First-principles data

Ir on Al's site in wurtzite AlN (space group P63mc) (charge +1, spin 1/2, about C1 symmetry, nucleus: N with 3 Al at 1.87 to 1.92 Å and 1 Ir at 1.97 Å, 1.97 Å from the atom with the most spin) was studied in DD-PBE0 on HSE06 geometries (remark: the sign means little, as η is near 1), where its CQ(¹⁴N) equals 1.69 MHz.